Calculated properties

La<sub>2</sub>AlRuO<sub>6</sub> (P2<sub>1</sub>/c), (211) slab by r2SCAN => electron work function 4.26 eV
Ti5Si3C (P63/mcm), (11-22) surface by r2SCAN => electron work function 3.80 eV
Zr<sub>8</sub>N<sub>9</sub> (P6<sub>3</sub>/mmc), (0001) slab by r2SCAN => electron work function 5.49 eV
LaTiN<sub>2</sub> (Pmmn), (001) slab by r2SCAN => electron work function 2.16 eV
Ti<sub>2</sub>Mo<sub>2</sub>N<sub>5</sub> (C2/m), (30-1) slab by r2SCAN => electron work function 3.71 eV
Hf<sub>3</sub>Mo<sub>2</sub>Si<sub>3</sub> (P6<sub>3</sub>/mcm), (11-22) slab by r2SCAN => electron work function 3.96 eV
D019 Fe3Ge (P63/mmc), (11-20) surface by r2SCAN => electron work function 4.20 eV
Hf<sub>4</sub>Ge<sub>2</sub>N<sub>3</sub> (P-3m1), (0001) slab by r2SCAN => electron work function 5.40 eV
B2 ScIr (Pm-3m), (211) slab by r2SCAN => electron work function 3.49 eV
Sb<sub>9</sub>Te (R-3m), (0001) slab by r²SCAN+rVV10 => electron work function 5.34 eV
Ta2NiOs3Rh2 (P-4m2), (113) surface, no spin by r2SCAN => electron work function 4.67 eV
NaYNiGa3 (I-4m2), (001) surface, no spin by r2SCAN => electron work function 2.82 eV
BiNiSe (Pmn2<sub>1</sub>), (110) slab by r²SCAN+rVV10 => electron work function 4.47 eV
Ta<sub>2</sub>PtSe<sub>7</sub> (C2/m), (201) slab by r²SCAN+rVV10 => electron work function 5.43 eV
LaCeNiCu2 (Cmcm), (010) surface by PBEsol => electron work function 2.75 eV
Mn<sub>2</sub>CoAs<sub>3</sub> (P6<sub>3</sub>/mmc), (10-16) slab by r2SCAN => electron work function 4.62 eV
BaNiP (P63/mmc), (11-21) surface, no spin by r2SCAN => electron work function 2.23 eV
NbPt (Pmmm), (001) slab by r2SCAN => electron work function 4.99 eV
TaCoSi (Pnma), (013) slab, no spin by r2SCAN => electron work function 4.48 eV
Ti<sub>3</sub>Re<sub>2</sub>AlB<sub>4</sub> (P6<sub>3</sub>/mmc), (0001) slab by r2SCAN => electron work function 4.18 eV
NiGa<sub>4</sub> (I4/mmm), (105) slab, no spin by r2SCAN => electron work function 4.21 eV
CsSc<sub>2</sub>ThTe<sub>2</sub> (P-3m1), (0001) slab by r2SCAN => electron work function 1.70 eV
RhAuAl2 (Cmme), (001) surface by r2SCAN => electron work function 4.77 eV
V<sub>5</sub>Mn<sub>4</sub>Fe<sub>2</sub> (R-3m), (10-11) slab by r2SCAN => electron work function 3.77 eV